Calculated properties

Formula, Space group, System, Theory, Remark, Result
Bi2RuFeO6, R3, -1.5% uniaxial strain along [0001], SevenNet-l3i5 (machine-learned potential), -, "energy relative to the unstrained cell 0.569 meV/atom; uniaxial stress, positive in tension -0.945 GPa"
In2GaN3, Imm2, -, PET-MAD-S 1.6 (machine-learned potential), without LO-TO splitting, top optical phonon 630 cm⁻¹
BaZrSi2, Amm2, -, DFT (PBEsol), -, density 4.749 g/cm³; mean distance to the nearest neighbour 2.719 Å; lattice constant a 3.724 Å; lattice constant b 4.029 Å; lattice constant c 13.27 Å; mean distance from the Ba site to its 5 nearest neighbours 3.256 Å
Cd3SSe2, R3, +2% biaxial strain parallel to (0001), GLLB-SC, -, hole mass (harmonic mean over directions) 0.309 m_e